In the lab, NiS (millerite, R3m) shows a density of 5.5 g/cm³ (given as specific gravity). At the DFT-PBEsol level, nickel monosulfide (NiS) in Fm3̄m shows a ρ_calc of 5.980 g/cm³, a mean nearest-neighbor separation of 2.327 Å, a unit-cell parameter a of 4.654 Å and an average distance from the Ni site to its 6 nearest neighbors of 2.327 Å. In the lab, HgS (F-43m) shows a density of 7730 kg/m³ (β, 298 K) and a = 5.85 Å (cF8). According to DFT-r2SCAN, beta-mercuric sulfide in F4̄3m has a ρ_calc of 7.379 g/cm³, a mean nearest-neighbor separation of 2.571 Å, a unit-cell parameter a of 5.939 Å and an average distance from the S site to its 4 nearest neighbors of 2.571 Å.